Computed values

We ran Stillinger-Weber (force field) on rhombohedral CdZn4S5 [R3m, rhombohedral] (remark: without LO-TO splitting) and found that its highest-frequency Γ mode without LO–TO splitting is 463 1/cm.
We ran AM05 on Pb2SSe [I41/amd] (remark: without LO-TO splitting) and found that its highest-frequency Γ mode without LO–TO splitting is 179 1/cm.